Simulation summary

PBEsol on rescaled r2SCAN geometries predicts that the substitutional-interstitial Si-O pair (Si on the Mo site) in molybdenum (space group Im-3m) (supercell with 108 lattice sites) (remark: not checked against measurements; the interaction reaches far, so further shells and periodic images may matter) has a binding energy of the lowest-energy configuration found (positive = attractive) of 0.822 eV. PBEsol on rescaled r2SCAN geometries predicts that the substitutional-interstitial Cu-H pair (Cu on the Ru site) in ruthenium metal (space group P63/mmc) (supercell with 96 lattice sites) (remark: not checked against measurements) has a binding energy of the lowest-energy configuration found (positive = attractive) of 0.058 eV.